First-principles data

- α-cristobalite SiO$_{2}$(101) with 4.9 Q³ silanols/nm², S atom (in FeHS; bonded to H and Fe; accepting an H bond from O) of the adsorbed product of the step O-Fe(C5H5)* + H2S → O-Fe(SH)* + CpH (earlier: FeCp2 binds at O-H and loses Cp as CpH), adsorbed at an areal density of 0.61/nm²: HSE06 ΔSCF on r²SCAN+rVV10 geometries (remark: not checked against measurements; the product may have lower forms; less sure, as electrons probably drifted into a level that the hole pulls down) S 2p3/2 CLS relative to S coordinated to 2 H in an isolated H$_{2}$S molecule -2.14 eV